Calculated properties

At the DD-RSH-CAM level, a Pt dopant on a Ga site in GaAl7N8 [Cm, No. 8] (an ordered alloy) shows a closest platinum–nitrogen distance, charge state -3 of 2.08 Å and a Δr(Pt) from the lattice site, q = -3 of 0.59 Å.